First-principles data

Within HSE06 on r2SCAN+rVV10 geometries, substitutional Gd_Hf defect at the (110) 180° domain wall of Pca2_1 HfO2 (tetragonal-reversed, polar-in-register wall, charge -1, position (0, 0, 0) of the non-polar parent unit cell, one defect every 73 Å² of wall, wall advancing by O crossing the cation plane) (remark: not checked against measurements; depends on the cell's width; uncorrected for its images' field, which can attract the wall) is found to have an overall migration barrier of the domain wall past the defect in the easier direction of 0.404 eV and an overall energy barrier for the domain wall to pass the defect, harder direction of 0.462 eV.
a vacancy of O at the head-to-tail 90° domain wall on (011) in polar orthorhombic (Pca21) Hf0.5Zr0.5O2 (a twin that exchanges b and c, by the operation (a,c,b), cations ordered in planes that alternate along a, charge 0, defect at (0.25, 0.75, 0.75) of the non-polar parent's cell, 3-fold O site, one defect per 75 Å² of wall, wall moving with oxygen staying in its cation tetrahedron) was studied in HSE06 on r2SCAN+rVV10 geometries (remark: not checked against measurements; the wall slides freely from some places), where its overall migration barrier of the domain wall past the defect in the easier direction equals 0.291 eV and its overall energy barrier for the domain wall to pass the defect, harder direction equals 0.294 eV.